Simulation summary

bare Mo(110) surface, surface Mo atom (bonded to 10 Mo, and to C and Hf of the adsorbate; level with the adsorbate-free surface's top heavy atom; one of 2 alike) beside intact adsorbed HfCp2Me2, surface coverage 0.89 nm⁻² by r2SCAN on r2SCAN+rVV10 geometries (remark: partly dissociated, with a bond stretched by over 18%; at best metastable, as a reacted form is lower) → Q<sub>Bader</sub> of Mo (ground state) 0.02 e, final-state partial charge on Mo from Bader analysis, including the charge of the core hole -0.45 e, spread of the Mo 3d5/2 initial-state shifts across like atoms (highest minus lowest) 0.09 eV